Simulation summary

With ωB97M-V//ωB97X-D3(BJ), we obtain for the gas-phase reaction SiCl3(CH2CH2CH3) + SiH(NH2)3 → SiHCl2(CH2CH2CH3) + SiCl(NH2)3 (second reactant: a molecular model of a hydride on nitride; surface modeled: silicon nitride) (remark: not checked against measurements) a reaction enthalpy at 298 K of -17.9 kJ/mol, a Gibbs energy of reaction at 100 °C and 1 bar of -19.2 kJ/mol, a Gibbs energy of reaction at 200 °C and 1 bar of -19.6 kJ/mol, a Gibbs energy of reaction at 300 °C and 1 bar of -20.0 kJ/mol and a Gibbs energy of reaction at 400 °C and 1 bar of -20.5 kJ/mol.
With r2SCAN+rVV10 with PBEsol's Born charges and ε∞, we obtain for scandium-doped TiO2 anatase with interstitial hydrogen (1 Sc in place of Ti and 1 H_int in 8 formula units) (lowest-energy configuration found, relaxed at zero stress, space group Cm, ideal anatase axes a ≤ b, single domain, clamped, 0 K) (remark: this method missed its lab check) a mean static permittivity of 43.2, a static permittivity along a of 53.9, a static permittivity along b of 52.0 and a static permittivity along c of 23.7.
With binary-encounter-Bethe (BEB) theory on Hartree-Fock orbitals with an ωB97M-V threshold, we obtain for gaseous SbEtCl2 (name: dichloro(ethyl)antimony) (remark: not checked against measurements) a total electron-impact ionization cross section at 70 eV of 15.7 Å², a total electron-impact ionization cross section at 100 eV of 15.0 Å², a total electron-impact ionization cross section at 200 eV of 11.5 Å², a total electron-impact ionization cross section at 500 eV of 6.56 Å² and a total electron-impact ionization cross section at 1000 eV of 3.93 Å².
With PBEsol on HSE06 geometries, we obtain for the Al_i defect in corundum (Al2O3) (charge state -2, total spin 1/2, approximate point group C3) (remark: the state is in doubt) a net spin on all the Al atoms of 0.65 electrons and a net spin on all the O atoms of 0.35 electrons.
With HSE06-D3(BJ)//r2SCAN+rVV10, we obtain for the etch step SF4(g) → F (on 2 Sr) + F (on 3 Sr and 1 Ti) + SF2 (on 2 O and 2 Sr) (SF4 breaking its S-F bond) on (001)-oriented tetragonal SrTiO3 with a clean SrO-terminated surface (A = 1.21 nm² per surface cell) (remark: not checked against measurements; the path starts from an adduct; the saddle covers only a later part of the step) an activation barrier (from the start of the path) of 0.05 eV and a transition-state energy (relative to the separated reactants) of -2.66 eV.
With rev-vdW-DF2//r2SCAN+rVV10, we obtain for the reaction 1/2 H2(g) → H(surface) on initially bare W(110), after adsorbing 1.2 H per nm² (0.85 nm² cell) (remark: r2SCAN+rVV10 missed its lab check) a mean reaction energy (from zero up to this coverage) of -0.71 eV.
Calculations on the Hg_Ge defect in diamond-cubic Ge in Fd-3m (net magnetization 2 μB (q = 0), 1 μB (q = -1)) with HSE06 (remark: the spin is unsure; less sure for a partly filled level; depends on the cell's size) yield a transition level above valence band (0/-1) of 0.17 eV and a transition level below conduction band (0/-1) of 0.63 eV. As measured, Ge (Fd-3m) has a defect level above the valence band of 0.083 eV (for Hg, acceptor) and a defect level above the valence band of 230 meV, or 0.23 eV (for Hg, acceptor).
Calculations on O-vacancy defect near the interface of an amorphous HfO2 film on amorphous Al2O3 (z = 3.0 Å into a-HfO2 (z = 0 at interface 2), bonding neighbors: 2 Hf) with HISS (remark: one site in one model; a lower structure may be missing; the same calculation in HSE06 missed its lab check) yield a transition level above valence band of amorphous HfO2 (+2/+1) of 4.35 eV.